Compound	Symmetry	Case	Theory	Result
Fe5Ga	#12	-	HISS	theoretical band gap 0.00 eV
Ti5V3C2N2(010) surface	#8	d_slab = 10.2 Å	r²SCAN+rVV10	net magnetic moment 0.26 μB per atom
YSeO3F	#11	-	r²SCAN+D3(BJ)-ATM	theoretical smallest direct gap 4.484 eV
GeSiCSn	#26	P on the Si site (P_Si), sublattice concentration 1/8	DFT (PBEsol)	density of states within about 0.4 eV of the Fermi level 0.141 states/eV per atom